Computed values

Q: What does DFT-PBEsol give for LiCrSe2 (#166)?
A: The compression modulus is 56 GPa.

Q: What does DFT-PBEsol give for Y4Sb3Bi (#47)?
A: The average DOS within approximately ±0.4 eV of the Fermi level is 0.155 states/eV per atom and the E − E(I4/mmm ordering) is -0.621 meV per atom.

Task: estimate the DFT-r2SCAN result for Pd2CuGa (#123).
Answer: cell length a 3.983 Å, cell length c 3.466 Å, density ρ 10.45 g cm⁻³, mean NN distance 2.640 Å, min. Pd–1NN distance 2.640 Å and longest center-to-vertex distance in the Pd coordination polyhedron 2.817 Å

Q: What does SevenNet-l3i5 (machine-learned potential) give for ordered Nb2.5Ta0.5W2 (#123) (remark: without LO-TO splitting)?
A: The top zone-centre optical mode is 215 cm-1.